We ran optB86b-vdW on r²SCAN geometries on an yttrium atom occupying a copper lattice site in copper dialuminide (CuAl$_{2}$) [No. 140] (chemical-potential range limited by precipitation of the pure elements or by vacancies forming spontaneously, without other compounds as competing phases) (remark: not checked against measurements) and found that its solution energy (Cu-rich, Y from bulk Y) is 2.01 eV and its solution energy (Al-rich, Y from bulk Y) is 1.53 eV.
We ran binary-encounter-Bethe (BEB) theory on G0W0 levels//ωB97X-D3(BJ) on gaseous Zr(SiH3)(NMe2)3 (name: tris(dimethylamido)(silyl)zirconium) (remark: not checked against measurements) and found that its peak total electron-impact ionization cross section is 36.6 Å² and its electron energy at the peak of the ionization cross section is 69 eV.
We ran HSE06-D3(BJ)//r²SCAN+rVV10 with a ωB97M-V cluster correction on the etch step (*Ge)GeF3 + H(g) → *Ge• + GeHF3(g) (H• breaking the last Ge-Ge back bond; once the site has reacted with 2 F2) on Ge(110) terminated with one F per outermost Ge atom (lateral cell area of 1.36 nm²) (remark: r2SCAN+rVV10 missed its lab check on barriers; a barrierless path may exist; its electronic state is in doubt; other bonds change too; semilocal DFT tends to lower or remove radicals' barriers) and found that its reverse barrier (from the adsorbed products) is 3.11 eV.
We ran HSE06 ΔSCF on r²SCAN+rVV10 geometries on a C atom (bonded to 3 H and N; one of 2 alike) of intact adsorbed SiH3(NMe2) on bare AlN(10-10) (coverage 1.08 per nm²) (remark: not checked against measurements; at best metastable, as a reacted form is lower) and found that its core-level C 1s binding-energy shift (relative to C bonded to 3 H and N in gaseous SiH3(NMe2)) is -1.22 eV.
We ran r²SCAN on HSE06 geometries on Sc on Si's site next to a vacancy of C in 4H-SiC [P63mc] (4H polytype, charge 0, spin 1/2, on the hexagonal site of C and the quasi-cubic site of Si, about Cs symmetry, nucleus: C with 4 Si at 1.87 to 1.90 Å, 4.9 Å from the atom with the most spin, mean of 2 alike) and found that its net spin on the atom (in its Voronoi cell) is 0.032 electrons.
When the short-circuited Pt/PbTiO$_{3}$/Pt heterostructure (tetragonal P4mm film, all layers (001)-oriented) (PbO-terminated, 17 cation planes thick, fcc Pt electrodes lattice-matched to the film, sharp monodomain model, top interface's terminal cations fully replaced by Ba, P pointing down, away from the top interface) is calculated with r²SCAN+rVV10 (remark: not checked against measurements), the out-of-plane electric field in the film (negative if it opposes the polarization) is -1.9 MV/cm.
When a single NO molecule on a suspended graphene membrane with one hydrogen-passivated pore (six atoms of one ring removed, 6 edge sites, one H per site) (at the maximum of the minimum-energy path through the sheet) is calculated with r²SCAN+rVV10, the distance of its centre of mass from the sheet's mid-plane is 0.03 Å, the lateral distance of its centre of mass from the defect's centre is 0.04 Å, the acute angle between the line from the molecule's N to its O and the sheet's normal is 24 degrees, the Bader charge of the molecule is -0.22 e, the shortest distance from the molecule's N to the sheet's H is 2.02 Å and the shortest distance from the molecule's O to the sheet's H is 1.99 Å.
When P3̅m1 HfS$_{2}$ with Re at 1.7×10²¹ cm⁻³ on 11.1% of Hf sites (layered bulk, periodic dopants (q = 0), undoped r2SCAN+rVV10 cell, w/o SOC) is calculated with HSE06 on r²SCAN+rVV10 geometries (remark: not checked against measurements; one dopant per cell can't show mixed charge states), the number of free carriers per dopant in the host's bands is 0.00.
When a perovskite cell of 8 CaTiO$_{3}$ units with co-substitution of 1 Ca by Sr and 1 Ti by Hf (one SQS realization, zero-stress geometry, s.g. P1) is calculated with r²SCAN+rVV10 (remark: not checked against measurements), the share of O in the valence band edge is 0.95 and the share of Ti in the conduction band edge is 0.95.
When the bond-breaking step CH$_{3}$CH$_{2}$OH* → CH$_{3}$CHOH* + H* on oxygen-precovered molybdenum (110), 10.7 O nm⁻² (simulation cell of 1.12 nm² in the surface plane) is calculated with harmonic transition-state theory on optB88-vdW//rev-vdW-DF2 (remark: the same calculation in rev-vdW-DF2 missed its lab check on clean surfaces' barriers; the layer rearranges into a lower form than its reference; the layer has a lower arrangement that the search missed), the log10 of the backward rate constant in s⁻¹ (300 °C, per site at unit coverages) is 3.7.
We ran r²SCAN+rVV10 on layered hexagonal ZnO, held flat, with Si substituted on 2.08% of cation sites and 2.08% of cation sites left vacant for charge compensation (zero pressure, one Zn$_{46}$SiO$_{48}$ SQS) and found that its mean Bader charge of Zn is 1.31 e, its mean Bader charge of Si is 3.29 e and its mean Bader charge of O is -1.33 e.
We ran PBEsol ΔSCF on r²SCAN+rVV10 geometries on a Cl atom (bonded to 2 F, and to O of the surface) of intact adsorbed ClF3 on non-crystalline HfO$_{2}$ carrying 6.7 fluorine atoms per nm² of surface (coverage = 0.84/nm2) (remark: not checked against measurements; one small patch, and a learned potential made the glass; the surface is metastable, as it has a lower form; partly dissociated, with a bond stretched by over 18%; at best metastable, as a reacted form is lower; less sure, as electrons probably drifted into a level that the hole pulls down) and found that its core-level Cl 2p3/2 binding-energy shift (relative to Cl bonded to 3 F in gaseous ClF3) is -3.16 eV.